Calculated properties

Within rev-vdW-DF2, cyclo[CH2CH2CH2CHCHCH]* → chd* + H* on Ru(10-11) (chd: 1,3-cyclohexadiene) (remark: not checked against measurements) is found to have a ΔEr (each adsorbed species calculated separately) of -0.50 eV.

Within optB88-vdW//rev-vdW-DF2, the dissociation of adsorbed CH2CHCCH into adsorbed CH2CHCC and H on Mo(111) (remark: not checked against measurements) is found to have a ΔEr (each adsorbed species calculated separately) of -0.45 eV.